First-principles data

We ran PBEsol on 5e15 cm-3 doped 2H-GaN of thickness 12 µm and found that its energy above the binaries is 0.0 meV per atom.